First-principles data

ωB97X-D3(BJ) run on gaseous Ta(SH)4⁻, singlet, anion of: tetrakis(sulfanyl)tantalum (remark: a ground state's spin is unsure) finished: shortest Ta-S distance (center to ligand) = 2.374 Å, longest Ta-S distance (center to ligand) = 2.394 Å, smallest S-Ta-S angle = 90 degrees, largest S-Ta-S angle = 119 degrees